We ran MACE-MPA-0 (machine-learned potential) on Sr2BiNbO6 (C2/m) (on the lattice of Ba2BiNbO6) and found that its shear modulus (Hill average) is 36.65 GPa, its Young's modulus (Hill average) is 97.69 GPa, its Poisson's ratio (Hill average) is 0.333, its longitudinal speed of sound in a polycrystal is 5.024 km/s, its transverse speed of sound in a polycrystal is 2.514 km/s and its elastic Debye temperature is 330.4 K.